| Crystal | Symmetry | Method | Remark | Energy of mixing from PdTe and PdS in the P63/mmc structure [meV/atom] |
|---|---|---|---|---|
| rhombohedral Pd<sub>3</sub>TeS<sub>2</sub> | R32 | rSCAN | doubtful: it includes the strain energy of another functional's geometry | 41.34 |